First-principles data

[r2SCAN+rVV10] AuGe2Te2 in No. 15: permittivity at 633 nm (ε1) = 8.5, permittivity at 633 nm (ε2) = 21
[r²SCAN] TiCoRhSn in No. 216: nearest neighbours (Co–Sn) = 2.69 Å, nearest neighbours (Ti–Rh) = 2.69 Å
[r²SCAN] Ti12Ga3Sn in No. 47: states at the Fermi level = 1.03 per eV per atom
[r²SCAN] CeCr4S8 in R-3m: energy of formation = -1.24 eV/atom
[r2SCAN+U] Na3FeIn2O6 in C2/m: nearest neighbours (Fe–O) = 2.08 Å, nearest neighbours (In–O) = 2.19 Å, nearest neighbours (Na–O) = 2.37 Å
[r²SCAN] Y2Pt3Zn in No. 69: energy of formation = -1.04 eV/atom
[r2SCAN+SOC] LuTeI in No. 156: r2SCAN gap with the coupling = 1.88 eV
[r²SCAN] LaNi10Si2 in No. 71: energy of formation = -0.32 eV/atom
[r²SCAN] Ti2NbRh in No. 123: width of hyperbolic range = 0.00 eV, mean interband ε2 from 800 to 2500 nm = 54
[r²SCAN] Sr3Cu3Zn in No. 63: nearest neighbours (Cu–Zn) = 2.53 Å, nearest neighbours (Cu–Cu) = 2.58 Å, nearest neighbours (Sr–Cu) = 3.03 Å
[r2SCAN+SOC] C11H8O3 in No. 2: valence spin splitting = 0.00 meV, valence spin splitting coefficient α = 0.00 eV Å, conduction spin splitting = 0.00 meV, conduction spin splitting coefficient α = 0.00 eV Å
[r2SCAN+U] Na2TlUCl6 in No. 146: volume = 29.5 Å³/atom